First-principles data

| formula | case | theory | remark | step dipole moment per period (positive if it lowers the work function) [D] |
|---|---|---|---|---|
| WSi2 | step along [1-10] on the (110) surface, C11b structure, unreconstructed, one layer high, from the vicinal (3 3 -2) surface with terraces 11.7 Å wide, lowest-energy edge termination in PBEsol at midway chemical potentials, whose least coordinated atom is Si with 5 neighbours, with 1 more Si atom per period than the crystal and its terraces would have | r2SCAN+rVV10 on rescaled PBEsol geometries | rough, as it depends on the slab's thickness; such dipoles came out smaller than the few measured ones | -0.098 |